r2SCAN+rVV10 predicts that the Co(0001)/Si3N4(0001) (α-silicon nitride structure) interface (remark: this method failed its lab check) has a reversible work per unit area to separate the interface into two free surfaces of 2.53 J/m², a work of adhesion W_ad (at most 2γ_metal) of 2.53 J/m² and a Young–Dupré contact angle of 90 degrees.

r2SCAN+rVV10 predicts that Fm-3m ScSe(100) on P-1 HfZrO4(101) [baddeleyite (-101)] has a shortest interatomic distance across the interface of 2.01 angstrom and an interface dipole barrier of 0.45 eV.

HSE06 + SOC predicts that a ZnO/Mg0.0625Cd0.25Zn0.6875O heterostructure on ZnO(0001) has a conduction-band edge of the second layer above that of the first layer of -0.462 eV, a computed band gap of the first layer of 2.472 eV and a computed band gap of the second layer of 1.968 eV.

r2SCAN with HSE06 band edges predicts that the Na/diamond(111) metal-semiconductor junction (remark: this method failed its lab check) has an n-SBH of 3.56 eV and a p-SBH of 1.74 eV.

r2SCAN+rVV10 predicts that WN(0001) deposited on MgB4(100) (remark: this method failed a lab check: work of separation) has a work per unit area to separate the interface into two free surfaces of 3.85 J/m².

r2SCAN+rVV10 with HSE06 band edges predicts that P-3m1 Sc2C(01-11) on F-43m SiGe(110) (remark: this method failed a lab check: a barrier's change between two metals on one substrate) has an n-SBH of 0.55 eV and a p-SBH of 0.46 eV.

r2SCAN+rVV10 with HSE06 band edges predicts that Pmc21 ScAlN2(010) [wurtzite (10-10)] on R3m GeTe(11-20) has a valence-band edge of the film above that of the substrate of -2.13 eV and a conduction-band edge of the film above that of the substrate of 1.38 eV.

r2SCAN with HSE06 band edges gives the Ag3Sb/Ge(110) metal-semiconductor junction (remark: this method failed its lab check) an n-SBH of 0.70 eV and a p-SBH of -0.05 eV.

r2SCAN+rVV10 gives CoSi(110) deposited on Lu2WO6(001) (remark: this method failed a lab check: work of separation) a work per unit area to separate the interface into two free surfaces of 1.65 J/m².

r2SCAN+rVV10 predicts that P63/mmc GaS(0001) on P-3m1 SrZn2P2(0001) has a work per unit area to separate the interface into two free surfaces of 0.29 J/m², a shortest interatomic distance across the interface of 2.97 angstrom and an interface dipole barrier of -0.43 eV.

r2SCAN+rVV10 gives Ti5Si4(100) deposited on CdBr2(0001) [4H polytype] a shortest interatomic distance across the interface of 2.48 angstrom and an interface dipole barrier of -0.81 eV.

r2SCAN+rVV10 gives Hf(10-10) deposited on ScAlN2(010) [wurtzite (10-10)] (remark: this method failed a lab check: work of separation) a work per unit area to separate the interface into two free surfaces of 3.83 J/m².

r2SCAN+rVV10 with HSE06 band edges gives Pnma LaCrO3(100) on F-43m CdTe(110) a valence-band edge of the film above that of the substrate of -1.37 eV and a conduction-band edge of the film above that of the substrate of 1.75 eV.

r2SCAN+rVV10 with HSE06 band edges predicts that SiC(110) (F-43m) grown on ScNiBi(110) has a valence-band edge of the film above that of the substrate of -1.84 eV and a conduction-band edge of the film above that of the substrate of 0.18 eV.

r2SCAN predicts that aluminum replacing germanium at the interface between NiGe(001) and Ge(001) (areal density 1.03 × 10¹⁴ cm⁻²) (remark: the contact is strongly strained; an idealized interface; this method failed its lab check) has a relative energy when substituting for Ge in the bulk-like region of Ge (main interface site = 0) of 0.80 eV, an energy change on moving the dopant from the main interface site to the Ge lattice site in the seventh atomic layer on the Ge side of 0.76 eV, a site energy when replacing a host atom in the third germanium atomic layer, with the main interface site taken as zero of 0.47 eV, a relative energy when substituting for Ge in the first Ge atomic layer (main interface site = 0) of 0.22 eV, a ΔE (substituting for Ge in NiGe atomic layer 2, relative to the main interface site) of 0.08 eV and an energy to move the dopant from the main interface site to the Ge site in the third atomic layer of NiGe of 0.00 eV.

r2SCAN gives crystalline Ta3Tl deposited on a-Al2O3 (remark: a learned potential made the glass) a Φ_m,vac (separated metal slab) of 4.345 eV and an unrelaxed work of separation of 2.652 J/m².